DFT results

Crystal	Symmetry	Method	Result
Fe₇Zr₄Si₆	Im3̄m, cubic	DFT-r2SCAN	mean Bader basin volume V_Bader of Zr 13.1 Å3; mean Bader basin volume V_Bader of Fe 12.9 Å3; mean Bader basin volume V_Bader of Si 16.4 Å3
Hf3AlN	Cmcm	DFT-r2SCAN	mean Bader basin volume V_Bader of Hf 16.2 Å3; mean Bader basin volume V_Bader of Al 22.7 Å3; mean Bader basin volume V_Bader of N 11.9 Å3
Nb5Ni4P4	I4/m	DFT-r2SCAN	mean Bader basin volume V_Bader of Nb 13.8 Å3; mean Bader basin volume V_Bader of Ni 10.8 Å3; mean Bader basin volume V_Bader of P 15.2 Å3
MoFe11C4	P1	DFT-r2SCAN	mean Bader basin volume V_Bader of Mo 12.8 Å3; mean Bader basin volume V_Bader of Fe 10.2 Å3; mean Bader basin volume V_Bader of C 9.1 Å3
TiLi₂K₄Ge₄O₁₃	P4nc, tetragonal	DFT-r2SCAN	mean Bader basin volume V_Bader of K 19.7 Å3; mean Bader basin volume V_Bader of Li 3.0 Å3; mean Bader basin volume V_Bader of Ti 7.9 Å3; mean Bader basin volume V_Bader of Ge 8.0 Å3; mean Bader basin volume V_Bader of O 17.1 Å3
Ru₂YSiP	I4mm, tetragonal	DFT-r2SCAN	mean Bader basin volume V_Bader of Y 14.5 Å3; mean Bader basin volume V_Bader of Ru 17.9 Å3; mean Bader basin volume V_Bader of Si 13.0 Å3; mean Bader basin volume V_Bader of P 16.6 Å3
GaNi₃Ca₂Si₄	P4̄m2, tetragonal	DFT-r2SCAN	mean Bader basin volume V_Bader of Ca 12.4 Å3; mean Bader basin volume V_Bader of Ni 15.6 Å3; mean Bader basin volume V_Bader of Ga 15.6 Å3; mean Bader basin volume V_Bader of Si 16.9 Å3
AlNi₃Mg₂	R3̄m, rhombohedral	DFT-r2SCAN	mean Bader basin volume V_Bader of Mg 5.8 Å3; mean Bader basin volume V_Bader of Ni 20.3 Å3; mean Bader basin volume V_Bader of Al 8.9 Å3
Sn₄Mn₄La₃	Immm, orthorhombic	DFT-r2SCAN	mean Bader basin volume V_Bader of La 24.1 Å3; mean Bader basin volume V_Bader of Mn 17.9 Å3; mean Bader basin volume V_Bader of Sn 32.3 Å3
CsIrPbH6	P3m1	DFT-r2SCAN	mean Bader basin volume V_Bader of Cs 39.0 Å3; mean Bader basin volume V_Bader of Ir 20.9 Å3; mean Bader basin volume V_Bader of Pb 28.5 Å3; mean Bader basin volume V_Bader of H 8.7 Å3
Sc2Pd5Cu	Pbam	DFT-r2SCAN	mean Bader basin volume V_Bader of Sc 9.8 Å3; mean Bader basin volume V_Bader of Pd 17.9 Å3; mean Bader basin volume V_Bader of Cu 13.2 Å3
Mg3Au2	P-3m1	DFT-r2SCAN	mean Bader basin volume V_Bader of Mg 6.9 Å3; mean Bader basin volume V_Bader of Au 39.6 Å3